## Hg0.3125Cd0.0625Mg0.625S/CdSe on InP(001)
HSE06 with spin–orbit coupling results
electron barrier from the first layer into the second: -0.402 eV
hole barrier from the first layer into the second: -0.723 eV
calculated first layer's gap: 2.430 eV
calculated second layer's gap: 1.304 eV

## silver contact on GaAs, Ag(110)/GaAs(110), with sulfur on the arsenic site at the interface, impurity sheet density 2.2×10¹⁴ cm⁻²
HSE06 results
remark: a lone dopant may differ; an idealized interface; the same calculation in r2SCAN failed its lab check on Si and Ge
shift of the electron barrier (doped less clean): -0.02 eV

## hafnium carbide/gallium arsenide (001) metal-semiconductor junction
r2SCAN results
interface energy: 0.82 J/m²

## gallium arsenide/GaP0.8125As0.1875 interface, coherently strained to (001)-oriented GaAs
HSE06 with spin–orbit coupling results
electron barrier from the first layer into the second: 0.115 eV
hole barrier from the first layer into the second: 0.214 eV
calculated first layer's gap: 1.304 eV
calculated second layer's gap: 1.633 eV

## PdCoO2/β-Ga2O3(010) metal-semiconductor junction
r2SCAN results
interface energy: 0.71 J/m²

## silica(101) (P41212) covered by titanium(0001) (P63/mmc)
r2SCAN+rVV10 results
shortest distance across: 2.07 Å
interface dipole: -1.21 eV

## I4mm BaSrTi2O6(110) [perovskite (100)] on P-3m1 BaMg2Sb2(0001)
r2SCAN+rVV10 results
work of separation: 1.31 J/m²
shortest distance across: 2.04 Å
interface dipole: -0.26 eV

## Imma Zn2SnO4(011) [spinel (111)] on I41/a SrAu2O4(100)
r2SCAN+rVV10 with HSE06 band edges results
valence offset (film less substrate): 0.37 eV
conduction offset (film less substrate): 0.05 eV